{"compound": "free-standing (011) slab of monoclinic (P21/c) Hf₀.₅Zr₀.₅O₂ with 8 cation layers", "system": "Hf and Zr in alternate planes, with 3 H2O taken up on each face per 38 Å² cell", "method": "r²SCAN+rVV10", "remark": "not checked against measurements; sensitive to the arrangement of H", "mean bond length of O bound to 3 cations (at the face with the lower vacuum level) [Å]": 2.08, "mean Bader charge of O bound to 3 cations (at the face with the lower vacuum level) [e]": -1.30, "mean bond length of OH bound to 1 cation (at the face with the lower vacuum level) [Å]": 2.10, "mean Bader charge of OH bound to 1 cation (at the face with the lower vacuum level) [e]": -0.70, "mean bond length of OH bound to 2 cations (at the face with the lower vacuum level) [Å]": 2.15, "mean Bader charge of OH bound to 2 cations (at the face with the lower vacuum level) [e]": -0.69}
{"compound": "amorphous InGaZnO4 of low density (5.53 g/cm³)", "system": "O atom (bonded to 2 In and 1 Zn; 3.75 Å from the defect) at interstitial H (charge -1; as a hydroxyl; nearest metals In at 2.5 Å, Ga at 2.5 Å, Ga at 2.6 Å, Zn at 2.6 Å and In at 3.1 Å)", "method": "HSE06 on r²SCAN geometries", "remark": "such values missed their lab check; a learned potential made the glass; metals trap two of the electrons, and in HSE06 such forms are almost never as stable as charge +1; includes a lasting rearrangement of the glass", "quadrupole coupling C_Q of ¹⁷O [MHz]": 5.42}